First-principles data

copper (space group Fm-3m, #225), Rh_Cu–F_Cu defect pair, 108 sites, pair separation 2.93 Å, site-to-site distance 2.53 Å, zero shared host neighbours
functional: r2SCAN
d_min(F-Cu): 2.17 Å
displacement of F from the ideal lattice site: 0.44 Å